Calculations on orthorhombic Sc3As2 (#62) with r2SCAN meta-GGA (remark: the magnetic order is undecided) yield a maximum atomic magnetic moment μ_max of 0.17 μ_B, a saturation magnetic polarisation J_s of 0.10 T, a modulus of the electron spin polarization P(E_F) of 5 % and an energy gain of the FM state over the most stable alternative spin configuration of 3 meV per magnetic atom.

With r2SCAN meta-GGA, we obtain for rhombohedral Ti7Al6 (#166) a maximum atomic magnetic moment μ_max of 0.65 μ_B, a saturation magnetic polarisation J_s of 0.02 T and a modulus of the electron spin polarization P(E_F) of 9 %.

With r2SCAN meta-GGA, we obtain for Sr4Ru3O12 (Pmn21) a maximum atomic magnetic moment μ_max of 1.33 μ_B, a saturation magnetic polarisation J_s of 0.11 T, a modulus of the electron spin polarization P(E_F) of 66 % and an energy gain of the FM state over the most stable alternative spin configuration of -60 meV per magnetic atom.

Calculations on SrNi4O8 (R-3m) with r2SCAN+U yield a maximum atomic magnetic moment μ_max of 1.68 μ_B, a saturation magnetic polarisation J_s of 0.00 T and an energy gain of the FM state over the most stable alternative spin configuration of -3 meV per magnetic atom.